DFT results

| crystal | symmetry | method | polycrystalline shear wave velocity [km s⁻¹] | Debye temperature Θ$_{D}$ from the average sound velocity [K] |
|---|---|---|---|---|
| orthorhombic LaScPtNiZn$_{4}$ | Amm2 | PET-OMat-S (machine-learned potential) | 1.794 | 228.6 |